Calculated properties

At the DFT (r2SCAN) level, BaMgAu (P4/nmm) shows a volume of 30.4 Å³ per atom.
According to DFT (r2SCAN), V12CrGe3 (Pmmm) has a field gradient Vzz (Cr) of -0.78 ×10²¹ V/m², a field gradient's asymmetry (Cr) of 0.41, a quadrupole coupling size (Cr) of 2.83 MHz and a highest NQR line (Cr) of 1.45 MHz.
According to r2SCAN+rVV10 shifted to the HSE06 gap, Ba5Sb2OSe (P4/mmm) has a refractive index at 589 nm (across c) of 3.20 and a refractive index at 589 nm (along c) of 3.43.
At the r2SCAN+rVV10 level, AuCa3Sb (P2_1/m) shows a plasma frequency of 2.02 eV, a rms Fermi velocity of 3.67 ×10⁵ m/s, a resistivity times mean free path of 49.5 ×10⁻¹⁶ Ω m², a lowest plasma frequency of 1.41 eV, a highest plasma frequency of 2.79 eV and a resistivity times mean free path along best axis of 30.2 ×10⁻¹⁶ Ω m².
According to r2SCAN+rVV10, SSi3Te4Y8 (R-3m) has an elastic constant (C11) of 128 GPa, an elastic constant (C12) of 34.0 GPa, an elastic constant (C13) of 47.3 GPa, an elastic constant (C33) of 116 GPa, an elastic constant (C44) of 58.5 GPa and an elastic constant (C14) of -18.8 GPa.
At the DFT (r2SCAN) level, V2WMn (P4/mmm) shows a net moment of 0.00 μB per atom.
According to r2SCAN+rVV10 shifted to the HSE06 gap, C8H13I2NO (P2_1) has a refractive index at long wavelengths of 1.77, an electronic permittivity of 3.15, a refractive index at 589 nm of 1.82, a birefringence at long wavelengths of 0.278, a birefringence at 589 nm of 0.337 and a Abbe number of 19.
At the DFT (r2SCAN) level, AgAu4BaSn2 (R-3m) shows a volume of 23.7 Å³ per atom.
According to DFT (r2SCAN), the 193Ir Mössbauer spectrum of Zr2IrCu (P21/m) has an isomer shift against Ir metal (Ir) of 2.41 mm/s.
At the DFT (r2SCAN) level, Fe2PdV (P4/mmm) shows an interband ε2 (0.5 eV) of 49, an interband ε2 (0.75 eV) of 28, an interband ε2 (1 eV) of 21, an interband ε2 (1.25 eV) of 28, an interband ε2 (1.5 eV) of 35 and an interband ε2 (2 eV) of 35.
At the DFT (r2SCAN) level, BiNi2Sc5 (I4/mcm) shows a volume of 20.7 Å³ per atom.
According to DFT (r2SCAN), Ru2Ta3W (Imma) has a volume of 16.0 Å³ per atom.
According to DFT (r2SCAN), CuTa2 (I4/mcm) has an electrons per atom (filled shells, Ta 5d) of 4.1, a band centre from the Fermi level (filled shells, Ta 5d) of -2.12 eV, an electrons per atom (filled shells, Cu 3d) of 9.5 and a band centre from the Fermi level (filled shells, Cu 3d) of -4.09 eV.
According to r2SCAN+U, U3F12·H2O (Cm) has a sizes of spin moments (with spin-orbit coupling, U) of 1.59 μB and a net spin moment (with spin-orbit coupling) of 5.68 μB per formula unit.
At the DFT (r2SCAN) level, Pd4AlSb (Pnma) shows a quadrupole coupling size (Sb) of 158 MHz and a highest NQR line (Sb) of 45.7 MHz.
According to DFT (r2SCAN), Ag3Au12Cr (P4/mmm) has an electrons per atom (filled shells, Cr 3d) of 5.0, a band centre from the Fermi level (filled shells, Cr 3d) of -1.46 eV, an electrons per atom (filled shells, Ag 4d) of 9.9, a band centre from the Fermi level (filled shells, Ag 4d) of -4.58 eV, an electrons per atom (filled shells, Au 5d) of 9.8 and a band centre from the Fermi level (filled shells, Au 5d) of -4.40 eV.
According to r2SCAN+rVV10, C10H5BrCl2N2 (P2_1) has a mean Bader basin volume (C) of 9.9 Å³, a mean Bader basin volume (H) of 6.1 Å³, a mean Bader basin volume (N) of 15.9 Å³, a mean Bader basin volume (Br) of 32.7 Å³ and a mean Bader basin volume (Cl) of 29.8 Å³.
At the r2SCAN+rVV10 level, Ag3Cl5Rb2 (C2/m) shows a field gradient Vzz (Rb) of -1.20 ×10²¹ V/m², a field gradient's asymmetry (Rb) of 0.02, a quadrupole coupling size (Rb) of 3.88 MHz and a highest NQR line (Rb) of 1.94 MHz.
According to DFT (r2SCAN), Ag3AuCa2Ga4 (P-4m2) has an electrons per atom (filled shells, Ga 4p) of 2.6 and a band centre from the Fermi level (filled shells, Ga 4p) of -2.74 eV.
According to DFT (r2SCAN), Ca5Pd3 (I4/mcm) has a states at the Fermi level per eV per atom of its element (Ca 3d) of 0.39 and a states at the Fermi level per eV per atom of its element (Pd 4d) of 0.097.
At the DFT (r2SCAN) level, AlIrMn2 (F-43m) shows a net moment of 0.00 μB per atom.
At the DFT (r2SCAN) level, Al9Ca3Cu2 (Immm) shows a width of hyperbolic range of 0.00 eV and a mean interband ε2 from 800 to 2500 nm of 38.
At the r2SCAN+rVV10 level, UI2Br2 (C2/c) shows a calculated least direct gap of 0.73 eV and a calculated band gap with spin-orbit coupling of 0.60 eV.
At the r2SCAN+rVV10 shifted to the HSE06 gap level, Ba2MnS5Sc (Cmc2_1) shows a refractive index at 589 nm (along a) of 1.81, a refractive index at 589 nm (along b) of 2.34 and a refractive index at 589 nm (along c) of 2.47.